DFT results

Q: What does r2SCAN give for Pt3Cu3Zn2 in Pmmm?
A: The mean Pt Bader volume is 17.8 Å3, the mean Cu Bader volume is 11.1 Å3 and the mean Zn Bader volume is 10.3 Å3.

Task: estimate the r²SCAN+rVV10 result for C15H18O3 in C2.
Answer: calculated energy gap 2.22 eV

Task: estimate the r²SCAN+rVV10 result for triclinic LiC$_{5}$H$_{3}$O$_{2}$N$_{4}$·2H$_{2}$O in P1, #1.
Answer: second-order elastic constant C$_{45}$ -7.9 GPa, second-order elastic constant C$_{46}$ 1.6 GPa and second-order elastic constant C$_{56}$ 1.1 GPa

Task: estimate the r2SCAN result for tetragonal Al$_{2}$Cu$_{4}$ScZn in P4/mmm, #123.
Answer: Cu–Al nearest-neighbor distance 2.55 Å, Cu–Zn nearest-neighbor distance 2.55 Å and Sc–Cu nearest-neighbor distance 2.70 Å

Q: What does r2SCAN give for monoclinic Cd$_{2}$HgS$_{3}$ in Cc, #9?
A: The r2SCAN gap without SOC is 0.95 eV.

Task: estimate the HSE06 result for monoclinic Ge$_{3}$Se$_{2}$Te in P2$_{1}$/m, #11.
Answer: calculated smallest direct gap 0.99 eV, calculated E$_{gap}$ with SO coupling 0.42 eV and calculated SOC-corrected minimum direct gap 0.95 eV

Q: What does r2SCAN give for tetragonal AgBaMgSn$_{2}$ in I-4m2, #119?
A: The unscreened free-electron (Drude) plasma energy is 3.89 eV, the minimum unscreened plasma energy over polarizations is 3.30 eV, the energy of the lowest-lying plasmon is 11.40 eV, the solar-weighted absorptance of an optically thick sample is 52 %, the VLT (10 nm film) is 29 % and the hyperbolic spectral bandwidth Δ(ħω) is 0.00 eV.

Task: estimate the r²SCAN+U+rVV10 result for tetragonal Cl$_{5}$Cs$_{3}$Fe in I4/mcm, #140.
Answer: energy separation to the next valence band of the same spin 0.00 eV and absolute energy difference between the majority- and minority-spin VBMs 0.88 eV

Q: What does r2SCAN give for monoclinic O$_{12}$Re$_{2}$Y$_{5}$ in C2/m, #12?
A: The enthalpy of formation is -3.18 eV atom⁻¹.

Task: estimate the r²SCAN+rVV10 result for DyHoNBr3 in C2/m.
Answer: number of electrons in occupied 4p states per Br atom 5.3 and centroid of the occupied Br 4p PDOS (E$_{VBM}$ = 0) -2.65 eV

Task: estimate the r2SCAN result for tetragonal Au$_{4}$GaLa$_{5}$ in P4/mmm, #123.
Answer: real part of the relative permittivity at 633 nm -7.1 and optical dielectric constant (imaginary part, 633 nm) 18

Q: What does r2SCAN give for hexagonal AuBa$_{2}$Ge$_{3}$ in P-6m2, #187?
A: The volume is 28.4 Å³ per atom.

Q: What does HSE06 give for TlMgScCl6 in P-31c?
A: The calculated energy gap is 4.52 eV.

Task: estimate the r2SCAN result for monoclinic Se$_{3}$Ta$_{2}$ in C2/m, #12.
Answer: second-order elastic constant C$_{11}$ 85.6 GPa, second-order elastic constant C$_{12}$ 48.0 GPa, second-order elastic constant C$_{13}$ 40.1 GPa, second-order elastic constant C$_{22}$ 170 GPa, second-order elastic constant C$_{23}$ 62.7 GPa and second-order elastic constant C$_{33}$ 139 GPa

Q: What does r²SCAN+rVV10 give for tetragonal BiInSn$_{2}$ in I4/mmm, #139?
A: The enthalpy of formation is 0.09 eV atom⁻¹.

Q: What does r2SCAN give for tetragonal In$_{2}$MgRh$_{2}$ in P4/mbm, #127?
A: The hyperbolic spectral bandwidth Δ(ħω) is 0.00 eV and the mean ε2 over 800–2500 nm (interband only, no Drude term) is 21.